Computed values

monoclinic C₁₀H₇Cu₃I₂N₂S (C2/m) was studied in DFT-HSE06, where its calculated electronic band gap equals 2.42 eV. monoclinic RbEu(SO₄)₂ (C2/c) was studied in DFT-r2SCAN, where its calculated electronic band gap equals 0.51 eV. Within DFT-HSE06, monoclinic Sr₂TmTaO₆ (P2₁/c) (remark: 4f levels left out) is found to have a calculated electronic band gap of 5.51 eV. monoclinic BaMnFeF₇ (Cc) was studied in DFT-HSE06, where its calculated electronic band gap equals 3.07 eV. Within DFT-HSE06, monoclinic KMo₅O₁₃ (P2₁) is found to have a calculated electronic band gap of 0.56 eV. Within DFT-HSE06, triclinic C₁₂H₂₄N₂O₆S₂V (P1) is found to have a calculated electronic band gap of 4.15 eV. Cu4ScS4 (I-42m) was studied in DFT-r2SCAN, where its calculated electronic band gap equals 0.00 eV. Within DFT-HSE06, monoclinic Mn₃Te₂Se₂ (C2/m) is found to have a calculated electronic band gap of 0.00 eV. monoclinic La₂Ce₂C₂Br₅ (C2/m) was studied in DFT-HSE06, where its calculated electronic band gap equals 0.00 eV. Within DFT-HSE06, monoclinic Ba₂Bi₂O₅ (P2₁/c) is found to have a calculated electronic band gap of 2.93 eV. monoclinic Y₄Cu₅Zn₃ (Pm) was studied in DFT-r2SCAN, where its calculated electronic band gap equals 0.00 eV. orthorhombic TlBa₂FeO₅ (Cmc2₁) was studied in r²SCAN+U, where its calculated electronic band gap equals 1.78 eV.